TiNbCu8 (space group P4/m) | DFT (r2SCAN) | volume 12.6 Å³/atom
Pu2Ni (space group P-62m) | PET-OMat-S (machine-learned potential) (remark: not the ground state) | bulk modulus 56 GPa
Ta3Ru4Cu (space group Pmmm) | MACE-MPA-0 (machine-learned potential) | bulk modulus 257 GPa
Ni2CoAl3 (space group Cmmm) | DFT (r2SCAN) | volume 11.6 Å³/atom